Computed values

When rhombohedral CoCu [R3̄m, rhombohedral] (+1.5% [112̄0] uniaxial strain) is calculated with MS2, the net magnetic moment μ is 0.88 μB/atom. When Ru2CoNi [Fm-3m] (at 6 GPa) is calculated with LDA, the net magnetic moment μ is 0.37 μB/atom. When rhombohedral ScFeO₃ [R3̄, rhombohedral] is calculated with WC, the net magnetic moment μ is 0.00 μB/atom. We ran PBE on tetragonal Mg₂TiCrO₆ [P4/mmm, tetragonal] and found that its net magnetic moment μ is 0.20 μB/atom. We ran SCAN on monoclinic Mo₃Fe₃AlGe [Pm, monoclinic] and found that its net magnetic moment μ is 0.86 μB/atom. When monoclinic HfTiV₂O₈ [Pm, monoclinic] is calculated with PBE+U, the net magnetic moment μ is 0.17 μB/atom. When cubic Cu₂Mn₂OF₆ [Fd3̄m, cubic] is calculated with r2SCAN, the net magnetic moment μ is 1.00 μB/atom. We ran LDA on rhombohedral Mn₃PtN [R3̄m, rhombohedral] (8 GPa) and found that its net magnetic moment μ is 0.00 μB/atom. When orthorhombic AgFeF₄ [Cmmm, orthorhombic] (-1.5% strain along [100], no Poisson relaxation) is calculated with PBE+U, the net magnetic moment μ is 0.00 μB/atom. We ran HSE06 on rhombohedral ScBiTi₂O₆ [R3, rhombohedral] and found that its net magnetic moment μ is 0.20 μB/atom. When orthorhombic MnCoNi₆ [Pmm2, orthorhombic] (+1.5% [001] uniaxial strain) is calculated with PBE, the net magnetic moment μ is 1.09 μB/atom. When trigonal RuCoNi [P3m1, trigonal] (+3% (0001) biaxial strain, out-of-plane dimension fixed) is calculated with PBEsol (remark: doubtful), the net magnetic moment μ is 0.62 μB/atom. We ran PBE on tetragonal MnFePtNi [P4mm, tetragonal] and found that its net magnetic moment μ is 1.83 μB/atom. When orthorhombic CaPbV₂O₆ [Amm2, orthorhombic] is calculated with PBE+U, the net magnetic moment μ is 0.00 μB/atom. We ran PBE+U on rhombohedral K₂SrMn₂F₈ [R3̄m, rhombohedral] and found that its net magnetic moment μ is 0.00 μB/atom. We ran LDA on B2 cobalt monosilicide and found that its net magnetic moment μ is 0.10 μB/atom.